DFT results

AcNaPo₂ (R3̄m, No. 166) / HSE06 / lattice constant a 4.850 Å / c-axis length 23.13 Å / ρ_calc 7.063 g/cm^3 / average nearest-neighbour interatomic distance 3.395 Å / shortest interatomic contact 3.390 Å
BC₄CuN₄ (P4̄3m, No. 215), Se atom occupying a N lattice site (Se(N)), 25% Se doping / r²SCAN / lattice constant a 5.745 Å
B₇Mg (C2/m, No. 12) / r²SCAN / lattice constant a 10.05 Å / b lattice parameter 10.44 Å / c-axis length 5.957 Å
SZr₂ (P3̄m1, No. 164), Cl atom occupying a S lattice site (Cl(S)), substitution level 1/9 / r²SCAN / lattice constant a 3.519 Å / c-axis length 5.693 Å / avg. dopant–NN distance (6 neighbors) 2.651 Å / atomic volume change ΔΩ/Ω_0 0.164 %
IrSrTi (P4/nmm, No. 129), Zr atom occupying a Ti lattice site (Zr(Ti)), substitution level 1/8 / r²SCAN / lattice constant a 4.318 Å / c-axis length 8.309 Å / avg. dopant–NN distance (4 neighbors) 2.622 Å / atomic volume change ΔΩ/Ω_0 0.250 %
Cs₃K₂RbSb₂ (P3m1, No. 156), Ca atom occupying a K lattice site (Ca(K)) (site 1 of 2), substitution level 1/8 / r²SCAN / lattice constant a 6.160 Å / c-axis length 12.06 Å / avg. dopant–NN distance (3 neighbors) 3.338 Å / atomic volume change ΔΩ/Ω_0 -0.957 %
CN₂NbZr₂ (P3̄m1, No. 164) / r²SCAN / lattice constant a 3.237 Å / c-axis length 7.871 Å
α-Cl₃Tc, Se atom occupying a Cl lattice site (Se(Cl)) (site 2 of 3), substitution level 1/18 / r2SCAN+rVV10 / lattice constant a 10.29 Å / c-axis length 19.56 Å / avg. dopant–NN distance (2 neighbors) 2.501 Å / atomic volume change ΔΩ/Ω_0 -1.298 %
Au₂CaMg, (101̄0) slab, ≈9-Å-thick layer, indices in the ordered crystal's lattice basis / PBEsol / lattice constant a 4.657 Å / b lattice parameter 13.56 Å / average nearest-neighbour interatomic distance 2.773 Å / vertical height h between the lowest and highest atoms 7.910 Å
Au₅Ti₃ (P4/mmm, No. 123) / r²SCAN / lattice constant a 3.428 Å / c-axis length 11.55 Å / ρ_calc 13.80 g/cm^3 / average nearest-neighbour interatomic distance 2.804 Å / shortest interatomic contact 2.797 Å
Al₂Fe₃Si₃ (P1̄, No. 2), C atom occupying a Si lattice site (C(Si)) (7-fold site), 4.17% C doping / HSE06 / lattice constant a 4.507 Å / b lattice parameter 6.247 Å / c-axis length 7.338 Å / avg. dopant–NN distance (7 neighbors) 2.275 Å / atomic volume change ΔΩ/Ω_0 -0.797 %
Ba2ZnO3 (C2/c), Co substituting for Zn, 1 in 4 / HSE06 / lattice constant a 5.876 Å / b lattice parameter 11.38 Å / c-axis length 12.53 Å / avg. dopant–NN distance (4 neighbors) 1.983 Å / atomic volume change ΔΩ/Ω_0 -0.102 %
RuSnU (P31m, No. 157), Al atom occupying a Sn lattice site (Al(Sn)), substitution level 1/9 / PBEsol / lattice constant a 7.168 Å / c-axis length 3.972 Å / avg. dopant–NN distance (4 neighbors) 2.599 Å / atomic volume change ΔΩ/Ω_0 -1.009 %
Cd₁₅MgSe₈Te₈ (P3m1, No. 156) / HSE06 / lattice constant a 8.979 Å / c-axis length 14.65 Å
Bi₈Te₃ (C2/m, No. 12), Fe atom occupying a Bi lattice site (Fe(Bi)) (site 4 of 4), substitution level 1/24 / r2SCAN+rVV10 / lattice constant a 7.712 Å / b lattice parameter 4.429 Å / c-axis length 22.10 Å / avg. dopant–NN distance (3 neighbors) 2.827 Å / atomic volume change ΔΩ/Ω_0 -2.389 %
kesterite-type Cu₂S₄SnZn, W atom occupying a Sn lattice site (W(Sn)), substitution level 1/4 / r²SCAN / lattice constant a 5.394 Å / c-axis length 10.77 Å / avg. dopant–NN distance (4 neighbors) 2.315 Å / atomic volume change ΔΩ/Ω_0 -1.261 %
Hf₂NbSi₈Ti (C222, No. 21) / r²SCAN / lattice constant a 4.928 Å / b lattice parameter 8.453 Å / c-axis length 8.713 Å
Fr2WF6 (Fm-3m) / r²SCAN / lattice constant a 9.270 Å
BSb₂Ti₆ (P6̄2m, No. 189), Hf atom occupying a Ti lattice site (Hf(Ti)) (14-fold site), substitution level 1/18 / r²SCAN / lattice constant a 7.042 Å / c-axis length 3.532 Å / avg. dopant–NN distance (2 neighbors) 2.435 Å / atomic volume change ΔΩ/Ω_0 1.158 %
CsCuS (Cmcm, No. 63) / HSE06 / lattice constant a 5.363 Å / b lattice parameter 14.95 Å / c-axis length 5.195 Å
O₈Ti₃W (Immm, No. 71) / r²SCAN / lattice constant a 5.927 Å / b lattice parameter 6.528 Å / c-axis length 6.626 Å
Rh₂YZn₃ (P6/mmm, No. 191) / r²SCAN / lattice constant a 5.251 Å / c-axis length 4.145 Å
CuMoO4-III (P-1), Li substituting for Mo, 1 in 4 / r²SCAN (remark: not the ground state) / lattice constant a 4.561 Å / b lattice parameter 4.859 Å / c-axis length 5.910 Å / avg. dopant–NN distance (6 neighbors) 2.138 Å / atomic volume change ΔΩ/Ω_0 -3.323 %
Mo₃S₆Te₂W (P6̄m2, No. 187), Nb atom occupying a Mo lattice site (Nb(Mo)) (next to 6 S), substitution level 1/9 / r2SCAN+rVV10 / lattice constant a 3.263 Å / c-axis length 25.64 Å / avg. dopant–NN distance (6 neighbors) 2.458 Å / atomic volume change ΔΩ/Ω_0 -0.162 %
Al₂GeS (I4̄2d, No. 122), P atom occupying a Ge lattice site (P(Ge)), substitution level 1/8 / r²SCAN / lattice constant a 5.561 Å / c-axis length 11.14 Å / avg. dopant–NN distance (4 neighbors) 2.374 Å / atomic volume change ΔΩ/Ω_0 -1.329 %
NbO₈Ti₃ (Pmm2, No. 25) / r²SCAN / lattice constant a 3.857 Å / b lattice parameter 6.069 Å / c-axis length 8.923 Å
CaHfIr (P4/nmm, No. 129) / r²SCAN / lattice constant a 4.506 Å / c-axis length 7.214 Å / ρ_calc 9.315 g/cm^3 / average nearest-neighbour interatomic distance 2.824 Å / shortest interatomic contact 2.650 Å
Ge₂Se₃Sn₂Te (Pm, No. 6), Bi atom occupying a Te lattice site (Bi(Te)) (3-fold site), substitution level 1/4 / r2SCAN+rVV10 / lattice constant a 9.211 Å / b lattice parameter 4.037 Å / c-axis length 11.41 Å / avg. dopant–NN distance (3 neighbors) 2.814 Å / atomic volume change ΔΩ/Ω_0 -0.675 %
Nb₂Ti (Cmcm, No. 63) / r²SCAN / lattice constant a 3.337 Å / b lattice parameter 13.11 Å / c-axis length 4.832 Å / ρ_calc 7.341 g/cm^3 / average nearest-neighbour interatomic distance 2.714 Å / shortest interatomic contact 2.693 Å
NiO (R3̄m, No. 166), Hf atom occupying a Ni lattice site (Hf(Ni)), substitution level 1/14 / PBEsol / lattice constant a 2.955 Å / c-axis length 7.187 Å / avg. dopant–NN distance (6 neighbors) 2.108 Å / atomic volume change ΔΩ/Ω_0 3.674 %
Cs5CuO2Te (P4/mmm) / r²SCAN / lattice constant a 5.972 Å / c-axis length 9.538 Å
BLiMnO₃ (P6̄, No. 174), Zn atom occupying a Li lattice site (Zn(Li)), substitution level 1/6 / r²SCAN (remark: not the ground state) / lattice constant a 8.198 Å / c-axis length 3.187 Å / avg. dopant–NN distance (4 neighbors) 2.005 Å / atomic volume change ΔΩ/Ω_0 2.692 %